Simulation summary

At the HSE06 level, YMn2B2 (100) in #139 (6.9 Å thick) (remark: doubtful: it includes the strain energy of another functional's geometry) shows a surface energy of 1.44 J m-2.